Calculated properties

Q: What does DFT-r2SCAN give for Pb₃S₄Sn in Cmmm?
A: The bulk modulus is 58 GPa.

Q: What does PET-OMat-S (machine-learned potential) give for GaRuZr₄ in P4/mcc?
A: The bulk modulus is 101 GPa.

Q: What does SevenNet-l3i5 (machine-learned potential) give for barium aluminum niobate (Ba₂AlNbO₆) in Fm3̄m?
A: The bulk modulus is 160 GPa.

Task: estimate the MACE-MPA-0 (machine-learned potential) result for Cs₃O₄Ta in I4̄2m.
Answer: bulk modulus 25 GPa

Q: What does MACE-MPA-0 (machine-learned potential) give for AgAuPd₄Sn₄ in Pm?
A: The bulk modulus is 90 GPa.

Q: What does PET-MAD-S 1.6 (machine-learned potential) give for Au₂Cs₃I in C2/c?
A: The bulk modulus is 9 GPa.

Q: What does DFT-r2SCAN give for AgIn₂Ni₃Zr₂ in P4̄m2?
A: The bulk modulus is 141 GPa.

Q: What does DFT-HSE06 give for LaNbO₆Zr in P3̄1c (same cell size and shape as LaTiNbO₆)?
A: The bulk modulus is 189 GPa.

Task: estimate the DFT (LDA) result for CaMg in Pm-3m.
Answer: bulk modulus 29 GPa

Task: estimate the PET-OMAD-S (machine-learned potential) result for Ag2TiSSe2 in Cmc21.
Answer: bulk modulus 39 GPa

Task: estimate the PET-OMAD-S (machine-learned potential) result for Ag₇Al in Fm3̄m.
Answer: bulk modulus 113 GPa

Task: estimate the PET-OMat-S (machine-learned potential) result for Mo₅Nb in Cmmm.
Answer: bulk modulus 236 GPa